- K6FeSb5S12 in C2: r2SCAN+rVV10 largest site-resolved magnetic moment 3.63 μ_B, net magnetization 0.00 T, E(lowest non-FM order) − E(FM) -6 meV per magnetic atom
- Cd2HgO4Zn in Pmn2_1, neutral missing Cd atom (v_Cd), Cd-rich: r2SCAN energy of formation 5.2 eV
- Bi7O18Ta3 in P1, neutral missing O atom (v_O), O-rich: r2SCAN energy of formation 3.1 eV
- O13Sr5V3 in P-6: r2SCAN+U calculated smallest valence-to-conduction band separation at the same k-point 2.53 eV
- KYZn4P4 in P-3m1: r2SCAN+rVV10 average surface energy γ_avg of the Wulff particle 0.65 J/m², surface area fraction of the dominant form on the equilibrium crystal shape 78 %, particle flatness (Wulff model) 1.02, elongation of the equilibrium crystal habit 1, sphericity Ψ of the equilibrium particle shape 0.85, energy of formation for a particle 5 nanometres in size -0.612 eV per atom
- Er4N4W (110) in P4/nmm: r2SCAN E_vac − EF 2.8 eV
- Co2ZnGe in Fm-3m, (110) surface: RPBE adsorption energy of atomic hydrogen at the GGA-RPBE level -0.55 eV, adsorption energy of atomic sulfur at the GGA-RPBE level -1.50 eV, difference in energy of adsorption (H minus S) at the GGA-RPBE level 0.95 eV
- Mn3Pd2Ge4 in Pm: r2SCAN total magnetic moment per atom 0.0 μB/atom